At the r2SCAN meta-GGA level, an unsupported (010) film with a thickness of 1.45 nm, made of PtSi (Pnma, No. 62) (8-atomic-layer-thick film) (remark: not checked against measurements) shows an E − E_bulk per atom at 0 K of 0.203 eV atom⁻¹ and an excess energy per unit nominal surface area at 0 K of 1.55 J/m^2.
At the RPBE on rescaled PBEsol geometries level, a freestanding NW (wire axis ∥ [100], D = 1 nm) of Ni (Fm-3m, No. 225) (26 atoms in one repeat length) (remark: not checked against measurements) shows an E − E_bulk per atom at 0 K of 0.580 eV atom⁻¹ and an excess energy per unit nominal surface area at 0 K of 2.12 J/m^2.
At the RPBE on rescaled r2SCAN geometries level, an unsupported (100) film with a thickness of 1.79 nm, made of TaC (Fm-3m, No. 225) (8-atomic-layer-thick film) (remark: not checked against measurements) shows an E − E_bulk per atom at 0 K of 0.106 eV atom⁻¹ and an excess energy per unit nominal surface area at 0 K of 1.34 J/m^2.
At the RPBE on rescaled r2SCAN geometries level, a free-standing 1.16 nm thick (101) film of Al3Hf (I4/mmm) (D022 structure, 13 atomic layers, both faces Al-terminated and cut 0.90 Å above the next Al layer) (remark: not checked against measurements; partly reconstructed from the ideal cut) shows an E − E_bulk per atom (0 K, μ of excess atoms set to that of metallic Al) of 0.245 eV atom⁻¹ and an E_excess/A_nominal at 0 K (surplus atoms vs. metallic Al) of 1.31 J/m^2.
According to RPBE on rescaled r2SCAN geometries, a freestanding NW (wire axis ∥ [110], D = 0.59 nm) of TaN (Fm-3m, No. 225) (8 atoms per unit cell, composition Ta4N4) (remark: not checked against measurements) has an E − E_bulk per atom at 0 K of 0.724 eV atom⁻¹ and an excess energy per unit nominal surface area at 0 K of 1.58 J/m^2.
According to RPBE on rescaled r2SCAN geometries, a free-standing 0.59 nm diameter [001] nanowire of W2N (I41/amd) (18 atoms per repeat, as W12N6) (remark: not checked against measurements) has an E − E_bulk per atom at 0 K of 1.189 eV atom⁻¹ and an excess energy per unit nominal surface area at 0 K of 2.30 J/m^2.
According to RPBE on rescaled r2SCAN geometries, a freestanding NW (wire axis ∥ [2-1-10], D = 0.76 nm) of Al3Pd2 (P-3m1, No. 164) (12 atoms per unit cell, composition Al7Pd5) (remark: not checked against measurements; partly reconstructed from the ideal cut) has an E − E_bulk per atom (0 K, μ of excess atoms set to that of metallic Pd) of 0.763 eV atom⁻¹ and an E_excess/A_nominal at 0 K (surplus atoms vs. metallic Pd) of 1.42 J/m^2.
According to r2SCAN meta-GGA, a freestanding NW (wire axis ∥ [110], D = 0.87 nm) of Mo3Si (Pm-3n, No. 223) (28 atoms per unit cell, composition Mo21Si7) (remark: not checked against measurements) has an E − E_bulk per atom at 0 K of 1.294 eV atom⁻¹ and an excess energy per unit nominal surface area at 0 K of 3.08 J/m^2.